{"formula": "ZnInGaO4", "sg": "R3m", "case": "point defect As_O, direction-averaged, ordered crystal model, O site in a 1 Ga/3 Zn coordination shell, defect charge q = -1, N_def = 1×10^20 cm^-3, phonon-electron scattering omitted", "xc": "PBEsol (partly with r²SCAN force constants) + T-matrix and Boltzmann transport", "remark": "the same calculation in r2SCAN missed its lab check on dopants that give free carriers; the defect's scattering is probably a little low; the change in the bonds probably reaches beyond the atoms calculated; the real, disordered material conducts heat much less well", "lattice thermal conductivity (T = 300 K, boundary mean free path Λb = 20 nm) [W/mK]": 4.36, "lattice thermal conductivity (T = 300 K, boundary mean free path Λb = 100 nm) [W/mK]": 6.80, "lattice thermal conductivity (T = 300 K, boundary mean free path Λb = 1000 nm) [W/mK]": 10.8}